Computed values

Tl₃Ba₇F₂₃ (space group No. 147); r²SCAN; V/N: 17 Å³ per atom
Sr3(BO3)As (space group P63/mmc); r²SCAN; V/N: 20 Å³ per atom
(COTe)(CO2)7 (space group R3); r²SCAN; shear modulus: 2 GPa; modulus of elasticity: 5 GPa
KZr₂O₂N (space group No. 164); GGA-PBEsol; V/N: 13 Å³ per atom
Ba₂PdHfO₆ (space group No. 225), neutral vacant O site (Vac_O); r²SCAN; total magnetic moment change ΔM upon vacancy formation: 0.00 μ_B
Sn₄B₂O₁₁ (space group No. 13); r²SCAN; shear modulus: 74 GPa; modulus of elasticity: 194 GPa
YAlWO₅ (space group No. 55); r²SCAN; magnetic moment per atom: 0.0 μB/atom
TlW2O6F (space group C2); HSE06; calculated energy band gap: 4.0 eV
CsOs₁₆Si₁₄Sb₂ (space group No. 139); r²SCAN; ρ: 12.71 g/cm^3; decomposition energy (negative if stable): 62 meV/atom; cohesion energy: 6.39 eV/atom; N(E_F): 0.29 per eV per atom
Ti₁₅TeO₃₂ (space group No. 42); r²SCAN; V/N: 11 Å³ per atom
Ta₉S₅ (space group No. 39); r²SCAN; ρ: 11.80 g/cm^3; decomposition energy (negative if stable): 29 meV/atom; cohesion energy: 6.93 eV/atom; N(E_F): 0.21 per eV per atom
CsThAgPo3 (space group Cmmm); r2SCAN+rVV10; magnetic moment per atom: 0.0 μB/atom
Pd2ZnSi (space group P21), (100) surface; r²SCAN; work function Φ: 4.6 eV
pyrochlore La2Hf2O7 (space group Fd-3m); HSE06; calculated energy band gap: 6.0 eV [expt.: La2Hf2O7 (pyrochlore, Fd-3m): optical gap 5.55 eV (film, indirect, annealed at 950 C, transmittance Tauc plot)]
CsZr₄Ga₂Sb₂ (space group No. 65); r²SCAN; ρ: 6.48 g/cm^3; decomposition energy (negative if stable): -1 meV/atom; cohesion energy: 4.58 eV/atom; N(E_F): 0.35 per eV per atom
Sr2MgO2Cl2 (space group I4/mmm); r2SCAN+rVV10; V/N: 18 Å³ per atom
Na2Zr8N9 (space group R-3m), (0001) surface; r2SCAN+rVV10; surface formation energy: 0.5 J/m^2
B9C2N9 (space group Cm); HSE06; calculated min. direct gap: 2.67 eV
ErScNi (space group Pnma), (001) surface, no spin; r²SCAN; surface formation energy: 1.2 J/m^2
(310) ordered AlAs₀.₂P₀.₈ surface (space group No. 36); r2SCAN+rVV10; surface formation energy: 1.0 J/m^2
Hf2Ta4Rh7Sb6As (space group P1); r²SCAN; V/N: 20 Å³ per atom
Cu2SiS3 (space group Imm2); the study of doping limits (r2SCAN, against HSE06's band edges); p-type doping limit relative to the valence band maximum: -0.62 eV; n-type dopability limit below the conduction-band minimum (CBM): 0.19 eV
ZrTiRh (space group No. 38); r²SCAN; ρ: 7.61 g/cm^3; decomposition energy (negative if stable): 109 meV/atom; cohesion energy: 5.83 eV/atom; N(E_F): 0.78 per eV per atom
Hf₃Zr₂Si₄ (space group No. 92); r²SCAN; shear modulus: 96 GPa; modulus of elasticity: 237 GPa
(001) Nb₂ReRuAu₂ surface (space group No. 99); r²SCAN (remark: on the second side of (001), next to Au); r2SCAN E_act for H₂O_ads dissociation: 1.27 eV; activation barrier E_a for dissociative adsorption of H₂O(g) calculated with the r2SCAN functional: 1.02 eV; r2SCAN final-state (FS) energy of H₂O split into neighbouring adsorbates: 0.61 eV; transition-state (TS) energy for H₂O splitting at the r2SCAN level: 1.02 eV
(001) Ni₃₇Os₂O₄₀ surface (space group No. 2); the study of adsorption in HSE06+D4 (starting from r2SCAN's structures); HSE06-D4 adsorption energy of CO: -3.48 eV
In₂Se₃ (space group No. 70), neutral vacant In site (Vac_In); r2SCAN+rVV10; total magnetic moment change ΔM upon vacancy formation: 1 μ_B
(112̄0) CuBe₃AlO₅ surface (space group No. 160); r²SCAN; IP: 4.7 eV
(001) TiB₄ surface (space group No. 12); r²SCAN; work function Φ: 6.0 eV
(100) Mg₃Hg(SO₄)₄ surface (space group No. 115); r²SCAN; surface formation energy: 0.3 J/m^2
(211̄) Pt₃InSn₅ surface (space group No. 15); r²SCAN; work function Φ: 4.5 eV
(010) LiY₂CuSe₄ surface (space group No. 26); r²SCAN; IP: 5.3 eV